Computed values

Mg2ZnN2 (I4/mmm), (110) surface, 11.1 Å film | LDA (remark: doubtful: the cell isn't fully relaxed) | EA 3.65 eV
Lu2O2Se (P6_3/mmc, #194), (11-20) face, 7.4 Å film | r2SCAN+D3(BJ) | EA 2.56 eV
Be2SeTe (I-42d, #122), (110) face, 9.5 Å film | PBEsol | EA 3.91 eV
PtS2 (P6_3mc, #186), 2D sheet, 1 layer | MS2 | EA 4.47 eV